[B2GP-PLYP-D3(BJ)//ωB97X-D3(BJ)] gas-phase dissociative ionization e⁻ + Ru(CO)4(PMe3) → Ru(CO)3(PMe3)⁺ + CO + 2 e⁻ (remark: not checked against measurements): thermochemical reaction threshold ΔE(0 K) = 8.50 eV
[ωB97M-V//ωB97X-D3(BJ)] gas-phase ion-pair formation e⁻ + MoOCl(NMe2) → MoCl(NMe2)⁺ + O⁻ + e⁻ (remark: not checked against measurements; a ground state's spin is unsure): thermochemical reaction threshold ΔE(0 K) = 11.87 eV
[B2GP-PLYP-D3(BJ)//ωB97X-D3(BJ)] e + AlHCl2 → H + AlCl2+ + 2e (dissociative ionization, gas phase) (remark: not checked against measurements): thermochemical reaction threshold ΔE(0 K) = 11.29 eV
[CCSD(T)//ωB97X-D3(BJ)] formation of the As(OH)2⁺/O⁻ ion pair in electron collisions with free AsO(OH)2 molecules (remark: not checked against measurements): thermochemical reaction threshold ΔE(0 K) = 9.72 eV
[ωB97M-V//ωB97X-D3(BJ)] WF4⁻ formation by electron attachment to gas-phase WF4Cl with loss of a neutral chlorine atom (remark: not checked against measurements): thermochemical reaction threshold ΔE(0 K) = 1.13 eV
[B2GP-PLYP-D3(BJ)//ωB97X-D3(BJ)] dissociative electron ionisation of an isolated MoOFCl molecule giving neutral MoOCl, F⁺ and 2 outgoing electrons (remark: not checked against measurements): thermochemical reaction threshold ΔE(0 K) = 23.00 eV
[PBE0-D3(BJ)//ωB97X-D3(BJ)] gas-phase dissociative ionization e⁻ + HfCl3(OiPr) → HfCl2(OiPr) + Cl⁺ + 2 e⁻ (remark: not checked against measurements): thermochemical reaction threshold ΔE(0 K) = 18.23 eV
[B2GP-PLYP-D3(BJ)//ωB97X-D3(BJ)] formation of the PF2⁺/Cl⁻ ion pair in electron collisions with free PF2Cl molecules (remark: not checked against measurements): thermochemical reaction threshold ΔE(0 K) = 8.94 eV